Crystal, Space group, Theory, Remark, E_form [eV atom⁻¹]
Ag4TeS5, I4/m, PET-OMat-S (machine-learned potential), -, 0.03
monoclinic PbHf3O7, P21/m, PBEsol, -, -3.17
TiV2Sn, P42/mmc, r2SCAN, -, -0.14
triclinic In2Al3GaAs4Sb2, P1, optB88-vdW, doubtful: it includes the strain energy of another functional's geometry, -0.31
orthorhombic Sn2SbSe4, Fdd2, PBEsol, -, -0.31
hexagonal La6InPb2, P-62m, r2SCAN, -, -0.57
orthorhombic MgRh2Si, Cmcm, PBEsol, -, -0.74
tetragonal HfPd2Au, P4/mmm, PBEsol, -, -0.67
Sr2Pd4BiSb, C2/c, r2SCAN, -, -0.74
monoclinic ordered MgGeSb0.5As1.5, C2, HSE06, -, -0.29
monoclinic BaAu2Al3, C2/m, PET-OMat-S (machine-learned potential), -, -0.52
trigonal Pt2PdTe6, P-31m, rVV10, -, -0.33
orthorhombic Hf6TiMoC6N2, Imm2, PET-OMat-S (machine-learned potential), -, -1.09
monoclinic ScZr2Au6, C2/m, r2SCAN, -, -0.69
rhombohedral Rb2CdSnCl6, R-3, r²SCAN+rVV10, -, -1.73
monoclinic HfTa2MoC4, C2/m, HSE06, doubtful: it includes the strain energy of another functional's geometry, -0.61
monoclinic YScSi3Ge3, C2/m, PBEsol, -, -0.45
rhombohedral Hf5ZrS3, R3, PBEsol, -, -1.11
monoclinic V3NiIr2, C2/m, r2SCAN, -, -0.47
monoclinic Hf3Ni2SiGe3, Cm, r2SCAN, -, -0.63
orthorhombic scandium sesquitelluride, Fddd, PBEsol, -, -1.23
monoclinic ordered InGaS2.5Se0.5, C2, LDA, doubtful: it includes the strain energy of another functional's geometry, -0.62
tetragonal PdAuIn2, P4/mmm, HSE06, doubtful: it includes the strain energy of another functional's geometry, -0.42
La2InGa, P4/mmm, PBEsol+D3(BJ), doubtful: it includes the strain energy of another functional's geometry, -0.50